Computed values

formula, symmetry, case, theory, result
CdZn3S3Te, P3m1, "+1.5% uniaxial strain along [1-100], other dimensions held", DFT-PBEsol, frequency of the lowest Γ-point optical mode (negative values denote imaginary frequencies) 37.60 cm^-1
L12 Fe3Pt, "Pm-3m, No. 221", -1.2% equibiaxial strain in (110), MACE-MPA-0 (machine-learned potential), frequency of the lowest Γ-point optical mode (negative values denote imaginary frequencies) 128.9 cm^-1
HgZnSe2, P3m1, -, DFT-HSE06, frequency of the lowest Γ-point optical mode (negative values denote imaginary frequencies) 21.71 cm^-1
TiTaW4, Cmmm, -, DFT-PBEsol, frequency of the lowest Γ-point optical mode (negative values denote imaginary frequencies) 143.8 cm^-1; dimensionless electron–phonon coupling λel-ph 0.320; mean free path le of conduction electrons at 300 K 12.42 nm
Cu3AsS4, "P-43m, No. 215", -1% uniaxial deformation along [110], PET-OMat-S (machine-learned potential), frequency of the lowest Γ-point optical mode (negative values denote imaginary frequencies) 75.58 cm^-1
LaNbSi3, "P63/mmc, No. 194", -, DFT-PBEsol, frequency of the lowest Γ-point optical mode (negative values denote imaginary frequencies) 92.72 cm^-1; phonon-limited in-plane resistivity ρab at 300 K 60.08 μΩ cm; ρph(300 K) along c 43.15 μΩ cm; dimensionless electron–phonon coupling λel-ph 0.552; mean free path le of conduction electrons at 300 K 4.859 nm
BiRhI6, "C2, No. 5", -, r2SCAN+D3(BJ), frequency of the lowest Γ-point optical mode (negative values denote imaginary frequencies) 18.74 cm^-1
Ba2IrCu, "R3m, No. 160", "+1.5% biaxial strain in (0001), no Poisson relaxation", DFT-PBEsol, frequency of the lowest Γ-point optical mode (negative values denote imaginary frequencies) 57.19 cm^-1
LaCuAl3, I4mm, -, DFT-PBEsol, frequency of the lowest Γ-point optical mode (negative values denote imaginary frequencies) 107.0 cm^-1
FeSi-type RuSi, "P213, No. 198", -1.5% uniaxial deformation along [001], rVV10, frequency of the lowest Γ-point optical mode (negative values denote imaginary frequencies) 155.5 cm^-1
CdZn5S3Se3, "P3m1, No. 156", -, DFT-r2SCAN, "frequency of the lowest Γ-point optical mode (negative values denote imaginary frequencies) 31.55 cm^-1; κl,avg (300 K) 9.756 W/m·K; κL (⊥ c, 300 K) 11.17 W/m·K; direction-averaged lattice contribution to the thermal conductivity at 300 K with every element isotopically pure 10.15 W/m·K"
AgSn2, "Fm-3m, No. 225", -, DFT-r2SCAN, frequency of the lowest Γ-point optical mode (negative values denote imaginary frequencies) 85.67 cm^-1